DFT results

cobalt (space group P6$_{3}$/mmc), decohesion at a (0001) layer of platinum atoms substituting for cobalt, 4.78 Pt per nm² or 1 per 4 primitive cells of the plane, neutral cell, cut between atomic planes 1.98 Å apart, with Pt on the relaxed surface after cleaving by DFT-PBEsol -> Bader charge of Pt -0.72 e, shortest Pt-Co distance 2.464 Å, height of Pt above the outermost host atom 0.18 Å, magnetic moment of Pt 0.38 μB
aqueous-phase HCl attack that cleaves the Ge–O bond of the Ge-silicate model cluster GeF$_{3}$-OSi(OH)$_{3}$, 3 further explicit waters, etchant at 1 mol/L, its parts already together, associative path by ωB97M-V/SMD//B3LYP-D4 (remark: this method missed its lab check) -> electronic energy of the reactant complex relative to the separated reactants -46.8 kJ/mol, electronic energy of the first intermediate relative to the separated reactants (adduct) -106.0 kJ/mol, electronic energy of the second transition state relative to the separated reactants (Ge-O forms) -89.9 kJ/mol, electronic energy of the second intermediate relative to the separated reactants (adduct) -107.4 kJ/mol, electronic energy of the third transition state relative to the separated reactants (H transfer) -101.7 kJ/mol, electronic energy of the third intermediate relative to the separated reactants (adduct) -103.7 kJ/mol
α-cristobalite SiO$_{2}$(101) with 4.9 Q3 silanols (single Si-OH) per nm², reaction O-H* + VCl4 → O-VCl3* + HCl (first ligand exchange), 1.63 nm² cell by transition-state theory on RPBE//r²SCAN+rVV10 (remark: r2SCAN+rVV10 missed its lab check on barriers) -> log10 of the rate of crossing the barrier in s⁻¹ (from the gas at 1 Torr, per free site, 100 °C) -12.3, log10 of the rate of crossing the barrier in s⁻¹ (from the gas at 1 Torr, per free site, 200 °C) -9.8, log10 of the rate of crossing the barrier in s⁻¹ (from the gas at 1 Torr, per free site, 300 °C) -8.1, log10 of the rate of crossing the barrier in s⁻¹ (from the gas at 1 Torr, per free site, 400 °C) -6.8
reaction CH3OH* → CH3* + OH* on Ir(111) precovered with 1.9 (MeCp) per nm², 1.61 nm² cell by harmonic transition-state theory on r²SCAN+rVV10//rev-vdW-DF2 (remark: the same calculation in rev-vdW-DF2 missed its lab check on clean surfaces' barriers) -> log10 of the forward rate constant in s⁻¹ (200 °C) -8.2, log10 of the forward rate constant in s⁻¹ (300 °C) -4.7, log10 of the forward rate constant in s⁻¹ (400 °C) -2.3, log10 of the backward rate constant in s⁻¹ (300 °C, per site at unit coverages) -8.4, log10 of the reaction probability per collision from the gas (300 °C, if the layer doesn't block it) -14.8